Formula  Space group  Case  Method  Remark  Result
MnCoPt2  #123  -  DFT (PBEsol)  not the ground state; doubtful  magneto-crystalline anisotropy energy per atom (positive values indicate an easy axis) 0.531 meV atom⁻¹; uniaxial magnetocrystalline anisotropy constant K_u (positive for easy axis) 6.415 MJ/m³
Fe6SiGe  #200  1:1 superlattice  DFT-LDA  -  magneto-crystalline anisotropy energy per atom (positive values indicate an easy axis) 0.000 meV atom⁻¹; uniaxial magnetocrystalline anisotropy constant K_u (positive for easy axis) 0.000 MJ/m³; orbital magnetic moment μ_L of the most magnetic species 0.045 μ_B; Poisson's ratio (Hill) 0.301; speed of sound (longitudinal, polycrystalline) 6.447 km/s; S-wave velocity of the polycrystalline material 3.441 km/s
Mn2CoIrPt4  #123  1:1 superlattice  DFT (PBEsol)  doubtful  magneto-crystalline anisotropy energy per atom (positive values indicate an easy axis) 0.932 meV atom⁻¹; uniaxial magnetocrystalline anisotropy constant K_u (positive for easy axis) 10.89 MJ/m³
Ta4V2FeRu  #123  1:1 superlattice  DFT (PBEsol)  doubtful  magneto-crystalline anisotropy energy per atom (positive values indicate an easy axis) -0.053 meV atom⁻¹
Ni3Pt  #139  -  DFT (PBEsol)  doubtful  magneto-crystalline anisotropy energy per atom (positive values indicate an easy axis) 0.031 meV atom⁻¹; uniaxial magnetocrystalline anisotropy constant K_u (positive for easy axis) 0.431 MJ/m³
Fe2Co2PtNi  #183  1:1 superlattice  DFT (PBEsol)  doubtful  magneto-crystalline anisotropy energy per atom (positive values indicate an easy axis) -0.644 meV atom⁻¹; uniaxial magnetocrystalline anisotropy constant K_u (positive for easy axis) -8.926 MJ/m³
MnFeIr4Co2  #47  1:1 superlattice  DFT (PBEsol)  doubtful  magneto-crystalline anisotropy energy per atom (positive values indicate an easy axis) -0.637 meV atom⁻¹; uniaxial magnetocrystalline anisotropy constant K_u (positive for easy axis) -8.248 MJ/m³